Crystal, Symmetry, System, Method, Remark, Result
monoclinic HfO2, P21/c, "Ca on Hf's site next to interstitial Cu, charge -1, atom: Ca with 7 O at 2.27 to 2.37 Å and 1 Cu at 2.68 Å, part of the defect", HSE06 ΔSCF on r²SCAN geometries, "such values missed their lab check, which had only other elements", Ca 2p XPS chemical shift vs. Ca on the Hf site (q = -2) 0.25 eV
AlN (aluminum nitride), -, "pair made of a titanium dopant on an aluminum site and a calcium dopant on an aluminum site, charge 0, atom: Ca with 4 N at 2.19 to 2.23 Å, part of the defect", PBEsol ΔSCF on r²SCAN geometries, "such values missed their lab check, which had only other elements", Ca 2p XPS chemical shift vs. Ca on the Al site (q = -1) 0.67 eV